Calculated properties

According to GGA-PBEsol, Nb5Mo3 [P4/mmm] (at 6 GPa) (remark: without LO-TO splitting) has a top zone-centre optical mode of 267 cm^-1.